First-principles data

Calculations on the R3m phase of InGaZnO4 with thallium impurities occupying 6.25% of the zinc lattice sites (7.7×10²⁰ per cm³) (Ga/Zn layer-ordered crystal, periodic neutral dopants, pristine r2SCAN cell, no SOC) with LAK on r2SCAN geometries (remark: the same calculation in HSE06 missed its lab check) yield a theoretical change in the band gap on doping (between the host-like band edges) of -0.140 eV.